First-principles data

LiCuIn2Te4 (space group No. 121) by r2SCAN+rVV10 => formation energy from the elements -0.5 eV per atom
Tl5SrTiNbSe8 (space group P21212) by r2SCAN+rVV10 => formation energy from the elements -0.9 eV per atom